First-principles data

Calculations on Zr2InN (space group P6_3/mmc) (at T = 300 K) with r2SCAN (remark: metallic, and in good metals electrons carry most of the heat; the lattice part leaves out scattering by electrons, so may be too high) yield an electronic thermal conductivity by Wiedemann Franz at 300 K of 23 W/(m K), a lattice thermal conductivity of 12 W/(m K), an isotopically pure lattice thermal conductivity of 14 W/(m K), a lattice thermal conductivity in 100 nm grains of 8.2 W/(m K), a lattice thermal diffusivity of 5.9 mm²/s, an isochoric heat capacity of 2.08 MJ/(m³ K) and a heat capacity weighted anharmonic linewidth percent of frequency of 0.65.
With r2SCAN, we obtain for WRh3 (space group P63/mmc) (at 300 K) (remark: metallic, and in good metals electrons carry most of the heat; the lattice part leaves out scattering by electrons, so may be too high) an electronic thermal conductivity by Wiedemann Franz at 300 K of 34 W/(m K), a lattice thermal conductivity of 15 W/(m K), an isotopically pure lattice thermal conductivity of 15 W/(m K), a lattice thermal conductivity in 100 nm grains of 11 W/(m K), a lattice thermal diffusivity of 5.3 mm²/s, an isochoric heat capacity of 2.78 MJ/(m³ K) and a heat capacity weighted anharmonic linewidth percent of frequency of 0.53.
With r2SCAN, we obtain for L12 titanium trialuminide (space group Pm-3m) (at T = 300 K) (remark: metallic, and in good metals electrons carry most of the heat; the lattice part leaves out scattering by electrons, so may be too high) an electronic thermal conductivity by Wiedemann Franz at 300 K of 68 W/(m K), a lattice thermal conductivity of 29 W/(m K), an isotopically pure lattice thermal conductivity of 31 W/(m K), a lattice thermal conductivity in 100 nm grains of 22 W/(m K), a lattice thermal diffusivity of 12 mm²/s, an isochoric heat capacity of 2.34 MJ/(m³ K) and a heat capacity weighted anharmonic linewidth percent of frequency of 0.38. As measured, TiAl3 (I4/mmm) has a thermal conductivity of 33.5 W/(m K).
Calculations on Pt6Si5 (space group P2_1/m) (at T = 300 K) with r2SCAN (remark: metallic, and in good metals electrons carry most of the heat; the lattice part leaves out scattering by electrons, so may be too high) yield an electronic thermal conductivity by Wiedemann Franz at 300 K (PBEsol) of 17 W/(m K), a lattice thermal conductivity of 2.0 W/(m K), an isotopically pure lattice thermal conductivity of 2.1 W/(m K), a lattice thermal conductivity in 100 nm grains of 1.5 W/(m K), a lattice thermal diffusivity of 0.84 mm²/s, an isochoric heat capacity of 2.45 MJ/(m³ K) and a heat capacity weighted anharmonic linewidth percent of frequency of 3.3.